Simulation summary

DFT-PBEsol gives ordered GeTe0.75Se0.25 [R3m, no. 160] a bulk modulus of 44 GPa.

optB88-vdW predicts that ZnSnSSe [P2/m] has a V/N of 22.1 Å^3/atom.

hybrid DFT (HSE06) gives AgAu [P4/nmm, no. 129] a theoretical band-gap energy of 0.00 eV.

DFT (r2SCAN) gives Rb2SeO2F4 [I4/mmm, no. 139] an electron effective mass m* of 1.02 m0.